bond scission of adsorbed CHCHCHCHCC that gives CCHCHCHCC* and H* on molybdenum (111)
functional: optB88-vdW//rev-vdW-DF2
remark: the same calculation in rev-vdW-DF2 missed its lab check
activation barrier from the adsorbed reactant: 0.28 eV

elementary step CHCCHC_ad → 2 CHC_ad on Ru(0001) with an O precoverage of 3.9 × 10¹⁴ atoms/cm², in-plane cell area 1.02 nm²
functional: optB88-vdW//rev-vdW-DF2
remark: the same calculation in rev-vdW-DF2 missed its lab check on clean surfaces' barriers; the layer rearranges into a higher form than its reference, and a lower one may exist
activation barrier from the adsorbed reactant: 1.60 eV
reverse activation barrier from the separately adsorbed products: 1.03 eV
energy of the transition state less that on the clean surface, both relative to the gas: 1.10 eV